DFT results

With DFT (PBE), we obtain for tetragonal CsMn$_2$Bi$_2$ (#139) (remark: not the ground state) a volume of 33.7 A^3/atom.

Calculations on hexagonal LaRu$_3$GeSi (#188) with DFT (PBEsol) yield a density of states within about 0.4 eV of the Fermi energy of 0.804 states/eV per atom.